Simulation summary

Calculations on Ba₂CaS₃ (space group P3̄m1) (at the lattice parameters of Ba₂SrS₃) with PET-OMAD-S (machine-learned potential) yield an elastic tensor component C44 of 29.68 GPa, a Poisson's ratio from the Hill-averaged bulk and shear moduli of 0.236, a polycrystalline longitudinal elastic wave velocity vl of 4.325 km/s, a polycrystalline shear wave velocity of 2.543 km/s and a Debye temperature from elastic wave velocities of 269.8 K.
Calculations on Pd₃Cu₂ (space group R3̄m) with PBEsol+DMFT yield a largest paramagnetic-state d-shell local moment at long times of 0.107 μB, a max. instantaneous d moment of 0.665 μB and a quasiparticle mass renormalization of 1.142.
With mBEEF, we obtain for Al₄B₂N₄AsP (space group Cm) (at the lattice parameters of Ga₄B₂N₄AsP) an average electron effective mass of 0.34 m_0.
Calculations on TaWMo₂C₄ (space group P3m1) with r2SCAN yield a volume of 10.7 Å^3/atom.